Computed values

[HSEsol] monoclinic Hg2Cd3Se2Te3 (010) [Cm], 4.5 Å slab: calculated bandgap = 2.32 eV
[HSE12] monoclinic Y5SiSe5 (100) [C2/m], 6.1 Å slab (remark: doubtful: it includes the strain energy of another functional's geometry): surface energy = 1.31 J m-2
[GGA-PBEsol] hexagonal ZnTe [P6_422], Ni on the Zn site (Ni_Zn), 1-in-12 replacement (remark: doubtful: the moment doesn't fit the electron count, so bands are partly filled on this k-mesh): total magnetization of the cell = 0.852 μB, highest spin magnetic moment among all atomic sites = 0.522 μB
[LDA] triclinic Al7Cu [P1], neutral vacant Cu site (Va_Cu), supercell of 32 atoms, under copper-rich conditions (remark: doubtful: it includes the strain energy of another functional's geometry): formation energy E_f = 0.87 eV
[r²SCAN] Sc2Se2Te [Immm], (100) surface, 3.9 Å film: CBM depth below vacuum = 4.21 eV
[r²SCAN] YSc2Pd4Zn [R-3m]: electronic density of states near the Fermi level (within about 0.4 eV) = 0.591 states/eV per atom
[HSE06] tetragonal CdSe (100) [P4_2/mnm], 11.1 Å slab: surface energy = 0.20 J m-2
[rMS-RPBEl] hexagonal AuV4SiC2 [P-6m2], neutral vanadium antisite on the Au site, 32-atom simulation cell: electronic density of states near the Fermi level (within about 0.4 eV) = 0.681 states/eV per atom
[TM] hexagonal Ni2Ge [P6_3/mmc], Zn on the Ge site (Zn_Ge), 1-in-12 replacement: electronic density of states near the Fermi level (within about 0.4 eV) = 0.574 states/eV per atom
[LAK] monoclinic Ga3InP3Sb [Pm], Cd on the In site (Cd_In), 1-in-4 replacement (remark: doubtful: it includes the strain energy of another functional's geometry): substitution energy = 0.88 eV
[r²SCAN] Pd2Ag7 [P-31m]: calculated bandgap = 0.00 eV
[rev-vdW-DF2] monoclinic InAg2Sr2 [C2/c] (remark: doubtful: it includes the strain energy of another functional's geometry): E_f = -0.37 eV atom⁻¹
[rMS-RPBEl] cubic Ni4PtHf [F-43m], neutral Hf antisite on the Ni site (Hf_Ni), 24-atom simulation cell: electronic density of states near the Fermi level (within about 0.4 eV) = 0.839 states/eV per atom
[HSE06] rhombohedral AlPd2Ba [R-3m], neutral vacant Pd site (Va_Pd), 52-atom simulation cell: electronic density of states near the Fermi level (within about 0.4 eV) = 0.411 states/eV per atom
[HSE06] rhombohedral AgSc5Se6S2 [R3m]: E_f = -1.78 eV atom⁻¹
[GGA-PBEsol] tetragonal Pd4Pt4Fe (110) [I4/mmm], 11.6 Å slab: surface energy = 1.95 J m-2